Simulation summary

NaLi$_{2}$LaBr$_{6}$ [R3] was studied in r2SCAN+rVV10, where its formation energy per atom equals -1.92 eV atom⁻¹. HfNiPtGa [F$\bar{4}$3m] was studied in r2SCAN meta-GGA, where its formation energy per atom equals -0.73 eV atom⁻¹. Within r2SCAN meta-GGA, K$_{2}$PtIn$_{2}$O$_{6}$ [C2/m] is found to have a formation energy per atom of -1.56 eV atom⁻¹. CsCeMnSe3 [Cmcm] was studied in r2SCAN+rVV10, where its formation energy per atom equals -1.68 eV atom⁻¹. KHf2Te4 [C2/m] was studied in r2SCAN+rVV10, where its formation energy per atom equals -1.05 eV atom⁻¹. BaAgPS$_{4}$ [I$\bar{4}$] was studied in r2SCAN+rVV10, where its formation energy per atom equals -0.90 eV atom⁻¹. Within r2SCAN+rVV10, LaAgTe$_{2}$ [P2$_{1}$/c] is found to have a formation energy per atom of -1.23 eV atom⁻¹. double perovskite Sr$_{2}$CrSbO$_{6}$ [C2/m] was studied in r2SCAN+U, where its formation energy per atom equals -2.62 eV atom⁻¹.